Sr2TiRuO6 (P4/mmm) by optB88-vdW -> density of states within about 0.2 eV of the Fermi level 0.389 states/eV per atom
AlB2-type HfB2 (P6/mmm) by PBEsol+SOC -> density of states within about 0.2 eV of the Fermi level 0.099 states/eV per atom
CaCd2AsBi (P3m1, #156) by PW91 -> density of states within about 0.2 eV of the Fermi level 0.049 states/eV per atom
HfZrSe2Te2, free-standing 2D crystal, under an in-plane biaxial strain of +1.5% by DFT (PBE) (remark: doubtful) -> density of states within about 0.2 eV of the Fermi level 0.168 states/eV per atom
Pb2BiTaO6 (P4/mmm, #123) by vdW-DF2 -> density of states within about 0.2 eV of the Fermi level 0.168 states/eV per atom
Mn2VNbO6 (R3, #146) by DFT (PBE) (remark: not the ground state) -> density of states within about 0.2 eV of the Fermi level 0.453 states/eV per atom, spin polarisation near the Fermi level 99.18 %, largest spin moment on one atom 4.727 μB
InN (P-6m2) by rSCAN -> density of states within about 0.2 eV of the Fermi level 0.105 states/eV per atom
IrRhPt6 (P-6m2) by DFT (r2SCAN) -> density of states within about 0.2 eV of the Fermi level 1.733 states/eV per atom